1. BaGaP2O8 (C2/m), neutral P interstitial, 36-atom cell, from the pure elements: vdW-DF2 (remark: doubtful: it includes the strain energy of another functional's geometry) defect formation energy -3.10 eV
2. Ru2LaMgGe2 (P4mm, No. 99), neutral Ge-on-Mg antisite (Ge_Mg), 24-atom host supercell, chemical potentials taken from the elemental phases: PET-OMat-S (machine-learned potential) defect formation energy 0.68 eV